Computed values

According to r2SCAN+SOC, LaCaNaF6 (P3) (-3% biaxial strain in the (0001) plane) has an E(ε) − E(0) of 9.871 meV/atom and a mean biaxial stress (tension positive) of -4.069 GPa. At the rVV10 level, AlGeTe3 (P-31m) shows a C33 of 32.50 GPa, a C44 of 6.29 GPa and a ν (Hill average) of 0.286. According to HSE12s, Ta2BaO6 (P-31m) has a V/N of 15.5 Å³/atom. According to r²SCAN, hexagonal FeGe (P6/mmm) (-3% biaxial strain in the (10-10) plane) has a softest optical mode frequency at q = 0 (negative if unstable) of 113.7 1/cm. At the GGA-PBEsol level, PtTa5 (C2/m) (+1.5% biaxial strain in the (100) plane, other dimensions held) (remark: without LO-TO splitting) shows an ω_max(Γ) of 177 1/cm. At the LDA level, AlBP2 (R3m) shows a V/N of 15.5 Å³/atom. At the GGA-PBEsol level, W2MoB2 (P4/mbm) shows a resistivity ρ at 300 K of 19.6 μΩ-cm. According to r2SCAN+SOC, Au2ScLuO6 (P2/m) (+3% biaxial strain in the (100) plane) has a V/N of 14.0 Å³/atom.